Computed values

Calculations on GaCoTa in P-6m2 with r²SCAN yield a V/N of 14 A^3/atom.
Calculations on PtBa3O6 in C2/m with r²SCAN yield a heat of formation of -2.0 eV per atom.
With r2SCAN+rVV10, we obtain for Zn2Ba3As2P2 in C2/m an interband part of Im ε(ω) at a photon energy of 3 eV of 11 and an interband part of Im ε(ω) at a photon energy of 5 eV of 9.4.
With HSE, we obtain for Zn4B2O7 in C2 a calculated E_g (direct) of 3.77 eV and a bandgap calculated with spin–orbit coupling (SOC) of 3.77 eV.
Calculations on CoCaGe2 in Cmcm with r²SCAN yield a worst-axis ρ_0λ of 19.7 ×10⁻¹⁶ Ω m².
With r²SCAN, we obtain for CaLaY in P4/nmm a bulk elastic modulus of 25 GPa.
With r²SCAN, we obtain for CoGeSe in P21 an effective mass of holes at 14° to the bc-plane normal of 0.81 mₑ, a hole effective mass along the b axis of 1.2 mₑ and an effective mass of holes at 14° to the c-axis of 2.0 mₑ.
With r²SCAN, we obtain for SnZr5 in P-62m a heat of formation of -0.2 eV per atom.